DFT results

At the r2SCAN+rVV10 level, the etch step (*Ge)(*Si)(*SiH)SiH + H(g) → (*Si)(*SiH)SiH2 + *Ge• (H• breaking the Si-Ge back bond, from the Si side; Ge in place of one of the site's Si neighbours) on Si(100)-(2×1), with one H on each dimer atom (1.18 nm² cell) shows a length of the Si–H bond formed in the reaction, in the product geometry of 1.50 Å.